DFT results

La2RuPt3Si4 (space group P-4m2) by r2SCAN meta-GGA -> absolute value of eQV_zz/h at the ruthenium nucleus 42.0 MHz, max. NQR freq. (Ru) 12.6 MHz